DFT results

A phosphorus-on-oxygen substitution (PO) (site 4 of 8) in Hf3TiO8 (Pm, No. 6) (1 in 32) was studied in DFT-PBEsol (remark: doubtful: two programs disagree under PBEsol), where its substitution energy equals 6.98 eV.

A hafnium-on-palladium substitution (HfPd) in orthorhombic palladium diselenide (Pbca, No. 61) (1 in 8) was studied in DFT-HSE06 (remark: doubtful: it includes the strain energy of another functional's geometry), where its substitution energy equals -1.69 eV.

A rhodium-on-tungsten substitution (RhW) in β-tungsten diphosphide (1 in 12) was studied in DFT-PBEsol, where its substitution energy equals 0.72 eV.

Within DFT-HSE06, a silicon-on-oxygen substitution (SiO) (next to 2 Sn) in lanthanum stannate pyrochlore (1 in 28) is found to have a substitution energy of 9.32 eV.

Within HSE06+D3(BJ), an antimony-on-selenium substitution (SbSe) (site 3 of 3) in Hf3Sn2S7Se3 (P3m1, No. 156) (1 in 9) (remark: doubtful: it includes the strain energy of another functional's geometry) is found to have a substitution energy of 2.03 eV.

A phosphorus-on-tellurium substitution (PTe) in Zr6AlTe2 (P31m, No. 157) (1 in 6) was studied in DFT (LDA) (remark: doubtful: it includes the strain energy of another functional's geometry), where its substitution energy equals -1.22 eV.

Within PET-MAD-S 1.6+D3(BJ) (machine-learned potential), a tellurium-on-sulfur substitution (TeS) (site 1 of 3) in Zn2SSe (Pmm2, No. 25) (1 in 6) is found to have a substitution energy of 1.23 eV.

Within DFT-r2SCAN, Bi substituting for Si in FeAl3Si2 (Pbcn) (1 in 8) is found to have a substitution energy of 1.80 eV.

Within DFT-HSE06, Sb substituting for Zn (next to 2 S and 2 Se) in Cd2Zn3S2Se3 (Imm2) (1 in 9) (remark: doubtful: it includes the strain energy of another functional's geometry) is found to have a substitution energy of 3.42 eV.

Within PET-OMAD-S (machine-learned potential), a zirconium-on-titanium substitution (ZrTi) in Ti2TaMn (P4/mmm, No. 123) (1 in 16) is found to have a substitution energy of 0.59 eV.

Within r2SCAN+D3(BJ), a bromine-on-sulfur substitution (BrS) (site 6 of 10) in ZrTi2Sn2S10 (P3m1, No. 156) (1 in 30) (remark: doubtful) is found to have a substitution energy of 0.30 eV.

A cesium-on-potassium substitution (CsK) (next to 6 Br) in K5HBr4 (I4/mmm, No. 139) (1 in 15) was studied in WC (remark: doubtful: it includes the strain energy of another functional's geometry), where its substitution energy equals 0.15 eV.

Within DFT-PBEsol, a cobalt-on-iron substitution (CoFe) in tetrataenite (NiFe) (1 in 16) is found to have a substitution energy of 0.02 eV.

A titanium-on-calcium substitution (TiCa) (4-fold site) in Ca5Pd2 (P-1, No. 2) (1 in 20) was studied in DFT-PBEsol, where its substitution energy equals 1.27 eV.

Within r2SCAN+SOC, a lithium-on-tellurium substitution (LiTe) (site 3 of 5) in Ga7Te10 (R32, No. 155) (1 in 20) (remark: doubtful: it includes the strain energy of another functional's geometry) is found to have a substitution energy of 0.27 eV.

A hydrogen-on-oxygen substitution (HO) (next to 2 Mg and 4 Zn) in Mg2ZnO3 (I4/mmm, No. 139) (1 in 15) was studied in DFT-PBEsol, where its substitution energy equals 5.71 eV.

Within DFT (LDA), a boron-on-carbon substitution (BC) in Hf2CN (R3m, No. 160) (1 in 7) (remark: doubtful: it includes the strain energy of another functional's geometry) is found to have a substitution energy of 1.49 eV.

Within r2SCAN+rVV10, Co substituting for Pd in ThPdPb (F-43m) (1 in 8) is found to have a substitution energy of 1.82 eV.

Within DFT-PBEsol, a cobalt-on-nickel substitution (CoNi) in Tb2NiAs2 (P63/mmc, No. 194) (1 in 6) is found to have a substitution energy of 0.54 eV.

Within SevenNet-0 (machine-learned potential), a phosphorus-on-sulfur substitution (PS) (site 2 of 2) in In5GaSe4S2 (P3m1, No. 156) (1 in 6) (remark: doubtful: it includes the strain energy of another functional's geometry) is found to have a substitution energy of 1.30 eV.

An antimony-on-bismuth substitution (SbBi) (site 2 of 2) in Ge2Bi2Te5 (R3m, No. 160) (1 in 8) was studied in DFT-HSE06 (remark: doubtful: it includes the strain energy of another functional's geometry), where its substitution energy equals 0.27 eV.

A bromine-on-boron substitution (BrB) (site 1 of 2) in rhombohedral molybdenum diboride (1 in 16) was studied in PET-OMAD-S (machine-learned potential), where its substitution energy equals 5.60 eV.

A palladium-on-nickel substitution (PdNi) in Fe2PtNiN (P4/mmm, No. 123) (1 in 6) was studied in MACE-MPA-0 (machine-learned potential), where its substitution energy equals 0.75 eV.

Within DFT-PBEsol, a copper-on-gallium substitution (CuGa) in hexagonal YGaO3 (P63cm, No. 185) (1 in 6) is found to have a substitution energy of 3.98 eV.